Simulation summary

crystal  method  lg(k_fwd/s⁻¹) at 200 °C  lg(k_fwd/s⁻¹) at 300 °C  lg(k_fwd/s⁻¹) at 400 °C  log10 k_b (s⁻¹ per site, unit coverages) at 300 °C
Ru(CH2CHCHCH2)* → Ru(CH2CHCHCH)* + H* on Ru(0001)  harmonic transition-state theory on RPBE//rev-vdW-DF2  8.9  9.6  10.1  7.6
Ni(CO)2* → Ni(CO)* + CO* reaction on nickel-terminated δ-Ni2Si(100) (axes b < a < c)  harmonic transition-state theory on RPBE//rev-vdW-DF2  12.1  12.3  12.4  7.6